Calculations on the F-decorated (10$\bar{1}$1)[1$\bar{2}$10] symmetric tilt grain boundary in hcp Ru (Ru-site substitution, solute areal density 7.6 nm⁻²) with r2SCAN + Landauer transport (remark: this method missed its lab check on pure metals' clean boundaries; the solute changed the boundary's structure) yield an additional specific resistance due to the solute of 0.461 fΩ m², a specific resistance of 0.744 fΩ m², a ⟨R⟩, average electron reflection probability of 54.7 % and a conductance per area from the Landauer formula of 0.7352 ×10¹⁵ S/m².

With r2SCAN + Landauer transport, we obtain for Mo at the Σ9 symmetric tilt GB in fcc Cu with boundary plane (221) and tilt axis [1$\bar{1}$0] (Cu-site substitution, solute areal density 1.3 nm⁻²) (remark: this method missed its lab check on pure metals' clean boundaries; what a magnetic solute adds depends strongly on the functional; the functionals differ on the solute's moment; may not be converged) an additional specific resistance due to the solute of 0.273 fΩ m², a specific resistance of 0.522 fΩ m², a ⟨R⟩, average electron reflection probability of 37.3 % and a conductance per area from the Landauer formula of 0.7143 ×10¹⁵ S/m².

With LAK + Landauer transport, we obtain for interstitial O at the asymmetric 52.2° grain boundary (3 -4 0)/(2 -11 10) (Σ75) in bcc Mo (site ranked 42 of 142 from the most stable by a learned potential, 0.67 solute atoms per nm²) (remark: the same calculation in r2SCAN missed its lab check on pure metals' clean boundaries) an additional specific resistance due to the solute of 0.041 fΩ m², a specific resistance of 1.04 fΩ m², a mean electron reflectance with the (3 $\bar{4}$ 0) grain as the incident side of 54.5 %, a mean electron reflectance with the (2 $\bar{1}$1 10) grain as the incident side of 53.8 % and a conductance per area from the Landauer formula of 0.5208 ×10¹⁵ S/m².

Calculations on Cl substituting for Co at the Σ5 (310)[001] symmetric tilt grain boundary in fluorite CoSi2 (1.12 solute atoms per nm²) with r2SCAN + Landauer transport (remark: this method missed its lab check on pure metals' clean boundaries; a lower structure may exist; may not be converged) yield an additional specific resistance due to the solute of 0.030 fΩ m², a specific resistance of 2.38 fΩ m², a ⟨R⟩, average electron reflection probability of 65.5 % and a conductance per area from the Landauer formula of 0.2747 ×10¹⁵ S/m².

With PBEsol + Landauer transport, we obtain for Ti substituting for Sc at the Σ5 (210)[001] symmetric tilt grain boundary in L12 Al$_{3}$Sc (2.68 at/nm² of solute) (remark: the same calculation in r2SCAN missed its lab check on pure metals' clean boundaries; may not be converged) an additional specific resistance due to the solute of 0.17 fΩ m², a specific resistance of 1.65 fΩ m², a ⟨R⟩, average electron reflection probability of 48.8 % and a conductance per area from the Landauer formula of 0.2963 ×10¹⁵ S/m².

With PBEsol + Landauer transport, we obtain for nitrogen incorporated interstitially at the boundary between (101) twins in the C54 phase of TiSi$_{2}$ (1.24 solute atoms per nm², with a the shortest axis and c the longest) (remark: the same calculation in r2SCAN missed its lab check on pure metals' clean boundaries; may not be converged) an additional specific resistance due to the solute of 0.235 fΩ m², a specific resistance of 1.21 fΩ m², a ⟨R⟩, average electron reflection probability of 43.7 % and a conductance per area from the Landauer formula of 0.3624 ×10¹⁵ S/m².

With r2SCAN + Landauer transport, we obtain for interstitial F at the (011) twin boundary in MnP-type NiSi (3.01 solute atoms per nm²) (remark: this method missed its lab check on pure metals' clean boundaries; may not be converged) an additional specific resistance due to the solute of 1.14 fΩ m², a specific resistance of 2.98 fΩ m², a ⟨R⟩, average electron reflection probability of 62.7 % and a conductance per area from the Landauer formula of 0.2102 ×10¹⁵ S/m².

With LAK + Landauer transport, we obtain for interstitial O at the Σ3 (112)[1$\bar{1}$0] symmetric tilt grain boundary in CsCl-type RuAl (4.59 at/nm² of solute) (remark: the same calculation in r2SCAN missed its lab check on pure metals' clean boundaries) an additional specific resistance due to the solute of 0.735 fΩ m², a specific resistance of 1.43 fΩ m², a ⟨R⟩, average electron reflection probability of 66.1 % and a conductance per area from the Landauer formula of 0.4617 ×10¹⁵ S/m².